DFT results

formula  symmetry  system  theory  remark  substitution energy E$_{sub}$ [eV]
Ti4O5  I4/m  N substituting for O (5-fold site), 1 in 20  SevenNet-0 (machine-learned potential)  -  1.9
GaAlO$_{3}$  R3, No. 146  point defect Zn$_{Al}$ (site 2 of 2), 1/8 substitution  DFT-PBE  doubtful: it includes the strain energy of another functional's geometry  5.7
MgB$_{2}$TiO$_{6}$  R-3, No. 148  point defect Sb$_{Ti}$, 1/4 substitution  DFT-PBEsol  -  6.1
HfZrO$_{4}$  Pban, No. 50  point defect La$_{Zr}$, 1/4 substitution  DFT-PBEsol  -  2.8